Within r²SCAN, ZrO2 in the monoclinic P21/c phase (clamped to the polar phase's (101) plane at -3% biaxial strain, in its own lowest orientation) (remark: not checked against measurements; the monoclinic phase is strongly distorted) is found to have a shortest pseudocubic lattice parameter of 4.920 Å, an intermediate pseudocubic lattice constant of 5.242 Å and a max(apc, bpc, cpc) of 5.499 Å. F on As's site in zinc-blende GaAs (F-43m) was studied in DD-RSH-CAM, where its nearest-neighbour F–Ga distance, charge state +2 equals 2.04 Å, its off-center displacement of F (charge state +2) equals 0.78 Å, its nearest-neighbour F–Ga distance, charge state 0 equals 2.01 Å and its off-center displacement of F (charge state 0) equals 1.13 Å. A C atom (in C6H6Mo; bonded to H, 2 C and Mo; one of 6 alike) of reacted Mo(C6H6)2 (split into C6H6Mo (on Mo and O) and C6H6 (with no bond to the surface)) on O(2×1)/Mo(110) with threefold-hollow adsorption at θ_O = 0.5 (coverage 0.89 per nm²) was studied in RPBE ΔSCF on r2SCAN+rVV10 geometries (remark: its lab check passed, but had no case like this; other products may be lower), where its C 1s binding energy (referenced to the Fermi level, calibrated to one measured line) equals 284.62 eV. interstitial H in amorphous In-Zn-O with an In/Zn atomic ratio of 1/5 (mean over sites) was studied in HSE06 (relaxed in HSE06) (remark: a learned potential made the glass; not checked against measurements; the RPA puts such levels lower in energy), where its conduction band minimum minus the (+1/-1) transition level (hydride centers only at charge -1) equals -0.96 eV. the gas-phase DEA channel RuBr2(CO)3 + e⁻ → RuBr2(CO)2⁻ + CO was studied in ωB97M-V//ωB97X-D3(BJ) (remark: not checked against measurements), where its reaction threshold energy from thermochemistry at 0 K equals -2.04 eV. the gas-phase dissociative ionization e⁻ + Ru(CO)(PMe3) → Ru(CO)⁺ + PMe3 + 2 e⁻ was studied in ωB97M-V//ωB97X-D3(BJ) (remark: not checked against measurements; far from the other functionals; a ground state's spin is unsure), where its reaction threshold energy from thermochemistry at 0 K equals 8.96 eV. Within optB88-vdW//rev-vdW-DF2, the reaction Ta((CH3)3CNH)(NH2)* → Ta((CH3)3CN)(NH2)* + H* on N-terminated ε-TaN(10-11) (remark: the same calculation in rev-vdW-DF2 missed its lab check; the barrier may be too low, as DFT didn't follow the whole path) is found to have an activation barrier relative to the adsorbed reactant of 0.64 eV. The band of the Si-O stretch of OH bonded to Si (mixed with the motion of the slab's own bonds; the lower in wavenumber of 2 such; one mode per cell) at the reacting site after the step O-H* + HfCl4 → O-HfCl3* + HCl on hydroxylated (101) face of α-cristobalite SiO2 with 4.9 OH nm⁻² present as single silanols (1.6 nm² cell) was studied in r2SCAN+rVV10 (remark: the product may have lower forms), where its mean bond distance of the stretching bonds equals 1.634 Å, its Cartesian IFC between the bonded atoms in the bond direction equals 25.3 eV/Å² and its assigned motion's contribution to the vibrational band equals 56 %. Within ωB97M-V/SMD//B3LYP-D4, the aqueous cleavage of the Si-O bond of Si(OH)2-O in the ring Si(OH)2O(SiH2O)3 (a cluster model of SiO2) by H3PO4 (3 further explicit waters, etchant at 1 mol/L, associative path) (remark: this method missed its lab check) is found to have a relative electronic energy of the product complex (separated reactants set to zero) of -42.3 kJ mol⁻¹. Within ωB97X-D3(BJ), gaseous AlH(OtBu)⁺ (singlet, rearranged, cation of: (tert-butoxo)hydridoaluminium) is found to have a Hirshfeld charge q(Al) of 0.86 e. The etch step PF3(g) → F (on 1 Hf) + PF2 (on 2 Hf and 1 O) (PF3 breaking its P-F bond) on uncovered monoclinic HfO2 (-111) (1.31 nm² cell) was studied in r2SCAN+rVV10, where its zero-point energy correction to the reaction energy, from separated reactants to product equals 0.03 eV. the reaction cyclo[CCCCHCHCH]* → CCHCHCHCC* on Al-terminated RuAl(100) was studied in r2SCAN+rVV10//rev-vdW-DF2 (remark: not checked against measurements), where its energy change of the surface reaction, each species adsorbed on its own equals 1.35 eV. Within r2SCAN+rVV10, a wurtzite-phase AlN (0001) layer between two grounded C-terminated TiC (111) contacts (8 cation planes thick, rock-salt TiC strained to fit the film, abrupt single-domain model, planes counted from the interface that the polarization points away from) (remark: not checked against measurements) is found to have a mean QTAIM charge of the cations in cation plane 7 of 2.40 e and a mean QTAIM charge of the cations in cation plane 8 of 2.38 e. one Ti adatom on free-standing monolayer 1H-MoS2 with two S vacancies, one per face at the closest possible separation, under 2% biaxial tensile strain was studied in RPBE on r2SCAN+rVV10 geometries (remark: the same calculation in r2SCAN+rVV10 missed its lab check), where its binding energy at the most stable site, relative to the free atom (positive = bound) equals 4.70 eV, its transition-state energy relative to the isolated atom, for passage through the sheet equals -1.83 eV, its ΔE at the most stable site, relative to an adatom on the defect-free sheet equals -2.59 eV and its ΔETS for passing through the sheet (ref. adatom on pristine sheet) equals 0.28 eV. Within PBE0-D3(BJ) on r2SCAN+rVV10 geometries, the reaction B-C + H2O → B-OH + H-C of one molecule with one B-C bond in amorphous SiBCN with 8% H (modelled as Si28B24N54C8H10) (at one 1.59 Å bond picked for a low transition state, with the attacked B bonded to 2 N and 1 C, and the leaving C to 3 B and 1 Si at angles of 99°, 116° and 126° to the bond) (remark: the glass is a bond-switching model; this glass's gap and easiest reactions may be those of defects) is found to have a computed electronic gap of the cell at k = 0 before the gas molecule enters of 4.09 eV, a computed Γ-point band gap of the supercell in the pre-reaction complex of 4.56 eV, a computed Eg (Γ point, TS) of 4.12 eV and a computed Eg(Γ) of the product cell of 4.05 eV. Within HISS, interstitial Si in 4H-SiC (P63mc) (net spin 1 μB at charge -1 and 0 μB at charge -2) (remark: one charge is never the lowest (negative U); such values missed their lab check) is found to have a FWHM at 0 K of the luminescence from hole capture by a centre of charge -2 of 0.39 eV.